We ran PBE0-D3(BJ)//ωB97X-D3(BJ) on the gas-phase dissociative ionization e⁻ + PtF(acac) → Pt(acac)⁺ + F + 2 e⁻ (acac: acetylacetonato) (remark: not checked against measurements) and found that its thermochemical threshold energy at 0 K is 11.34 eV.
When the gas-phase dissociative electron attachment e⁻ + AlCl2(OPh) → AlCl2⁻ + OPh is calculated with CCSD(T)//ωB97X-D3(BJ) (remark: not checked against measurements), the thermochemical threshold energy at 0 K is 1.87 eV.
When the gas-phase dissociative electron attachment e⁻ + BMe2(StBu) → BMe2⁻ + StBu is calculated with CCSD(T)//ωB97X-D3(BJ) (remark: not checked against measurements), the thermochemical threshold energy at 0 K is 4.37 eV.
When ion-pair production in the gas phase (e + WCl4Br → WCl3Br⁺ + Cl⁻ + e) is calculated with CCSD(T)//ωB97X-D3(BJ) (remark: not checked against measurements; some of this molecule's thresholds have a large triples correction), the thermochemical threshold energy at 0 K is 7.23 eV.
We ran CCSD(T)//ωB97X-D3(BJ) on the gas-phase dissociative electron attachment e⁻ + PMe2Ph → PMePh + CH3⁻ (remark: not checked against measurements) and found that its thermochemical threshold energy at 0 K is 2.90 eV.
We ran B2GP-PLYP-D3(BJ)//ωB97X-D3(BJ) on the gas-phase dissociative electron attachment e⁻ + CoCp(CO)(CNMe) → CoCp(CNMe)⁻ + CO (CNMe: methyl isocyanide) (remark: not checked against measurements; the double hybrid and the other functionals disagree) and found that its thermochemical threshold energy at 0 K is 2.08 eV.
When the gas-phase ion-pair formation e⁻ + SiMe3(NHtBu) → SiMe2(NHtBu)⁺ + CH3⁻ + e⁻ is calculated with CCSD(T)//ωB97X-D3(BJ) (remark: not checked against measurements), the thermochemical threshold energy at 0 K is 9.25 eV.
We ran B2GP-PLYP-D3(BJ)//ωB97X-D3(BJ) on the gas-phase dissociative electron attachment e⁻ + Cu(acac)(NH3) → Cu(NH3)⁻ (as loosely held pieces) + acac (acac: acetylacetonato) (remark: not checked against measurements) and found that its thermochemical threshold energy at 0 K is 3.47 eV.
When the gas-phase dissociative ionization e⁻ + VO(OEt)3 → V(OEt)3 + O⁺ + 2 e⁻ is calculated with PBE0-D3(BJ)//ωB97X-D3(BJ) (remark: not checked against measurements), the thermochemical threshold energy at 0 K is 19.74 eV.
We ran B2GP-PLYP-D3(BJ)//ωB97X-D3(BJ) on the gas-phase dissociative ionization e⁻ + GaMe3(py) → GaMe3 + pyridine⁺ + 2 e⁻ (py: pyridine) (remark: not checked against measurements) and found that its thermochemical threshold energy at 0 K is 9.98 eV.
When the gas-phase dissociative ionization e⁻ + GeH3(hmds) → GeH2(hmds)⁺ + H + 2 e⁻ (hmds: bis(trimethylsilyl)amido) is calculated with PBE0-D3(BJ)//ωB97X-D3(BJ) (remark: not checked against measurements), the thermochemical threshold energy at 0 K is 9.56 eV.
When the gas-phase ion-pair formation e⁻ + Co(allyl)(CO)2 → Co(allyl)(CO)⁻ + CO⁺ + e⁻ is calculated with CCSD(T)//ωB97X-D3(BJ) (remark: not checked against measurements; some of this molecule's thresholds have a large triples correction; spin-contaminated), the thermochemical threshold energy at 0 K is 14.89 eV.
We ran ωB97M-V//ωB97X-D3(BJ) on the gas-phase dissociative ionization e⁻ + LaCl3(NMe3) → LaCl2(NMe3) + Cl⁺ + 2 e⁻ (remark: not checked against measurements) and found that its thermochemical threshold energy at 0 K is 18.74 eV.
We ran B2GP-PLYP-D3(BJ)//ωB97X-D3(BJ) on the gas-phase dissociative ionization e⁻ + Cr(CO)4(NMe3) → Cr(CO)4 + NMe3⁺ + 2 e⁻ (remark: not checked against measurements) and found that its thermochemical threshold energy at 0 K is 9.55 eV.
When the gas-phase dissociative electron attachment e⁻ + SeCl(OSiMe3) → Se(OSiMe3)⁻ + Cl is calculated with CCSD(T)//ωB97X-D3(BJ) (remark: not checked against measurements), the thermochemical threshold energy at 0 K is 0.53 eV.
We ran B2GP-PLYP-D3(BJ)//ωB97X-D3(BJ) on the gas-phase dissociative electron attachment e⁻ + Y(NH2)(OEt)2 → Y(NH2)(OEt) + OEt⁻ (remark: not checked against measurements) and found that its thermochemical threshold energy at 0 K is 3.21 eV.
We ran B2GP-PLYP-D3(BJ)//ωB97X-D3(BJ) on the gas-phase dissociative ionization e⁻ + AsH(NEt2)2 → AsH(NEt2) + NEt2⁺ (rearranged) + 2 e⁻ (remark: not checked against measurements) and found that its thermochemical threshold energy at 0 K is 7.29 eV.
When the gas-phase dissociative ionization e⁻ + ScCl2(NHtBu) → ScCl2⁺ + NHtBu + 2 e⁻ is calculated with r2SCAN-D4//ωB97X-D3(BJ) (remark: not checked against measurements), the thermochemical threshold energy at 0 K is 11.06 eV.
We ran r2SCAN-D4//ωB97X-D3(BJ) on the gas-phase dissociative electron attachment e⁻ + MnCp(CO)(NH3) → MnCp(CO)⁻ + NH3 (remark: not checked against measurements; a ground state's spin is unsure) and found that its thermochemical threshold energy at 0 K is -0.06 eV.
When the gas-phase ion-pair formation e⁻ + Sn(dmae)2 → Sn(dmae)⁺ + dmae⁻ + e⁻ (dmae: 2-dimethylaminoethoxo) is calculated with ωB97M-V//ωB97X-D3(BJ) (remark: not checked against measurements), the thermochemical threshold energy at 0 K is 7.74 eV.
When the gas-phase dissociative electron attachment e⁻ + AsPhCl2 → AsCl2⁻ + Ph is calculated with CCSD(T)//ωB97X-D3(BJ) (remark: not checked against measurements; a ground state's spin is unsure), the thermochemical threshold energy at 0 K is 1.36 eV.
When the gas-phase dissociative ionization e⁻ + CoCp(CO)(thf) → CoCp(CO)⁺ + THF + 2 e⁻ (thf: tetrahydrofuran) is calculated with r2SCAN-D4//ωB97X-D3(BJ) (remark: not checked against measurements; a ground state's spin is unsure), the thermochemical threshold energy at 0 K is 8.05 eV.
When electron-attachment-induced dissociation of gaseous SbCl3(py) into SbCl2(py) and a free Cl⁻ ion (py: pyridine) is calculated with B2GP-PLYP-D3(BJ)//ωB97X-D3(BJ) (remark: not checked against measurements), the thermochemical threshold energy at 0 K is -0.07 eV.
When the gas-phase dissociative ionization e⁻ + SiMe2F(NHSiMe3) → SiMe2(NHSiMe3) + F⁺ + 2 e⁻ is calculated with CCSD(T)//ωB97X-D3(BJ) (remark: not checked against measurements), the thermochemical threshold energy at 0 K is 24.30 eV.
When the gas-phase dissociative ionization e⁻ + SbCl2(OiPr) → SbCl(OiPr) + Cl⁺ + 2 e⁻ is calculated with PBE0-D3(BJ)//ωB97X-D3(BJ) (remark: not checked against measurements), the thermochemical threshold energy at 0 K is 16.52 eV.
When the gas-phase dissociative ionization e⁻ + CrO2Et2 → CrO2Et + C2H5⁺ + 2 e⁻ is calculated with CCSD(T)//ωB97X-D3(BJ) (remark: not checked against measurements; some of this molecule's thresholds have a large triples correction), the thermochemical threshold energy at 0 K is 10.20 eV.
We ran CCSD(T)//ωB97X-D3(BJ) on the gas-phase DEA pathway of WCl4(OH) with WCl4⁻ as the ionic fragment and OH as the neutral fragment (remark: not checked against measurements) and found that its thermochemical threshold energy at 0 K is 1.28 eV.
We ran r2SCAN-D4//ωB97X-D3(BJ) on the gas-phase dissociative ionization e⁻ + MnCp(CO)2(PF3) → MnCp(CO)(PF3)⁺ + CO + 2 e⁻ (remark: not checked against measurements; the double hybrid and the other functionals disagree; a ground state's spin is unsure) and found that its thermochemical threshold energy at 0 K is 9.59 eV.
When the gas-phase dissociative electron attachment e⁻ + La(OH)(OEt)2 → La(OH)(OEt)⁻ + OEt is calculated with PBE0-D3(BJ)//ωB97X-D3(BJ) (remark: not checked against measurements; a structure keeps a stray imaginary mode), the thermochemical threshold energy at 0 K is 3.86 eV.
When the gas-phase dissociative electron attachment e⁻ + Te(NH2)(NEt2) → Te(NEt2) + NH2⁻ is calculated with B2GP-PLYP-D3(BJ)//ωB97X-D3(BJ) (remark: not checked against measurements), the thermochemical threshold energy at 0 K is 1.46 eV.
When gas-phase negative ion formation via e⁻ + TaF4(NiPr2) → TaF3(NiPr2) + F⁻ is calculated with B2GP-PLYP-D3(BJ)//ωB97X-D3(BJ) (remark: not checked against measurements), the thermochemical threshold energy at 0 K is 2.72 eV.
When the gas-phase dissociative ionization e⁻ + P(NMe2) → P + NMe2⁺ (rearranged) + 2 e⁻ is calculated with PBE0-D3(BJ)//ωB97X-D3(BJ) (remark: not checked against measurements), the thermochemical threshold energy at 0 K is 8.70 eV.